DFT results

Compound; Space group; System; Method; Remark; Result; measured
ordered GaAs₀.₈Sb₀.₂; R3m, no. 160; -2.4% axial strain in the [0001] direction; PET-OMat-S (machine-learned potential); -; "energy relative to the unstrained structure 4.985 meV/atom; uniaxial stress (+ tensile, − compressive) -2.606 GPa"; -
PtHfS₂Se₂; C2/m, no. 12; same cell size and shape as TiPtS₂Se₂; PBE+D3(BJ); -; "mean nearest-neighbour distance 2.472 angstrom; average Hf-site bond length (6 nearest neighbors) 2.556 angstrom"; -
AlGa₂Sc₃N₆; P3m1, no. 156; (0001) biaxial strain, ε_∥ = +3%, ε_⊥ = 0; GGA-PBE; -; "mean nearest-neighbour distance 2.030 angstrom; shortest bond length from N to its first coordination sphere 1.932 angstrom; longest N–neighbour distance in the first coordination sphere 2.182 angstrom"; -
TlCdAg₂; Pmm2, no. 25; -1% axial strain in the [100] direction; GGA-PBE; -; "length of lattice vector a 3.248 angstrom; b-axis lattice constant 4.862 angstrom; c-axis lattice parameter 5.403 angstrom; density 10.36 g/cc; mean nearest-neighbour distance 3.006 angstrom; shortest bond length from Cd to its first coordination sphere 2.979 angstrom"; -
Ga4Te3Se; P3m1; +2% uniaxial strain along [0001]; vdW-DF-cx; -; theoretical minimum vertical band gap 0.557 eV; -
La2O3; P6/mmm; -; GGA-PBEsol; -; "lowest ω_opt(Γ) (< 0 if imaginary) 73.91 cm^-1; mean electronic dielectric constant ε_∞ 3.725; direction-averaged n(0) 1.930"; La2O3 (P-3m1): electronic permittivity = 4 (from refractive index squared), refractive index = 1.89 (at 2000 nm)
In2GaAlO6; P-6m2; +2.4% uniaxial strain along [0001]; r²SCAN; -; average electron effective mass 0.26 mₑ; -
PI₃; R-3, no. 148; -; LDA; doubtful: the k-points may have missed a band edge, or a crossing of bands; theoretical energy gap 1.82 eV; -